Computed values

3C-SiC (F-43m, No. 216), Cr substituting for Si, neutral charge state, spin moment 2 μB, defect density 1×10²⁰ cm⁻³ by HSE06 (partly with r²SCAN force constants) + T-matrix and Boltzmann transport (remark: the same calculation in r2SCAN missed its lab check; leaves out scattering by the defect's spin or reorientation; may not be converged in the phonon mesh; from a small supercell, whose images affect the defect strongly) → κ_lat at 300 K with the defects modeled as pure mass disorder 358 W m-1 K-1, LTC at 300 K with the defect modelled solely by changes in interatomic force constants 395 W m-1 K-1
wurtzite AlN (P63mc, No. 186), Pt substituting for Al, charge state -3, off-center Pt, free-carrier scattering neglected, defect concentration 1×10²⁰ cm⁻³, directionally averaged by HSE06 (partly with r²SCAN force constants) + T-matrix and Boltzmann transport (remark: the same calculation in r2SCAN missed its lab check on dopants that give free carriers; the defect's scattering is probably a little low) → lattice contribution to thermal conductivity at 300 K including boundary scattering with Lb = 20 nm 24.0 W m-1 K-1, lattice contribution to thermal conductivity at 300 K including boundary scattering with Lb = 100 nm 42.8 W m-1 K-1, lattice contribution to thermal conductivity at 300 K including boundary scattering with Lb = 1000 nm 57.8 W m-1 K-1